Calculated properties

We ran r2SCAN on a dilute Rh impurity in Cr2GaC (P6_3/mmc) (remark: it replaces Ga) and found that its solution energy at the solubility limit is 0.91 eV, its solute relaxation volume is 1.0 Å³ per solute atom and its μ_solute is 0.5 μB.
We ran r2SCAN on a dilute Rh impurity in L10 MnAl (remark: it replaces Mn) and found that its solution energy at the solubility limit is 0.49 eV, its solute relaxation volume is 0.0 Å³ per solute atom and its μ_solute is 0.2 μB.
We ran r2SCAN on a dilute V impurity in Ru3IrO8 (Immm) (remark: it replaces Ru) and found that its solution energy at the solubility limit is 0.35 eV, its solute relaxation volume is -1.8 Å³ per solute atom and its μ_solute is -0.8 μB.
When a dilute Al impurity in V2GaC MAX phase is calculated with r2SCAN (remark: it replaces Ga), the solution energy at the solubility limit is 0.04 eV and the solute relaxation volume is -0.2 Å³ per solute atom.
When a dilute Ru impurity in ζ-Fe2N-type W2C is calculated with r2SCAN (remark: it replaces W), the solution energy at the solubility limit is 0.75 eV and the solute relaxation volume is -1.1 Å³ per solute atom.
When a dilute V solute in YNiGa2 (Cmcm) is calculated with r2SCAN (remark: it replaces Ga), the solution energy at the solubility limit is 0.80 eV, the solute relaxation volume is 1.9 Å³ per solute atom and the μ_solute is 1.8 μB.
When a dilute Sb impurity in V3CP (Cmcm) is calculated with r2SCAN (remark: it replaces P), the solution energy at the solubility limit is 1.32 eV and the solute relaxation volume is 11.4 Å³ per solute atom.
When dilute substitutional F on the N site (F_N) in δ-NbN is calculated with r2SCAN, the solution energy at the solubility limit is 1.40 eV and the solute relaxation volume is 7.5 Å³ per solute atom.
We ran r2SCAN on a dilute Te impurity in Pd2Si (P-62m) (remark: it replaces Si) and found that its solution energy at the solubility limit is 0.47 eV and its solute relaxation volume is 12.8 Å³ per solute atom.
When a dilute Mn impurity in Sc5S6 (C2/m) is calculated with r2SCAN (remark: it replaces Sc), the solution energy at the solubility limit is 0.24 eV, the solute relaxation volume is 0.2 Å³ per solute atom and the μ_solute is 4.3 μB.
When a dilute Ba solute on Al's site in AlB2 (P6/mmm) is calculated with r2SCAN, the solution energy at the solubility limit is 9.18 eV and the solute relaxation volume is 23.3 Å³ per solute atom.
When a dilute Al impurity in Zr3GaC2 (P6_3/mmc) is calculated with r2SCAN (remark: it replaces Ga), the solution energy at the solubility limit is 0.18 eV and the solute relaxation volume is 1.2 Å³ per solute atom.